- intermetallic Ra3Mg2Hg (P-3m1): r²SCAN volume per atom 43 Å³/atom
- actinium scandium oxide AcScO3 (R3m): r2SCAN+rVV10 volume per atom 16 Å³/atom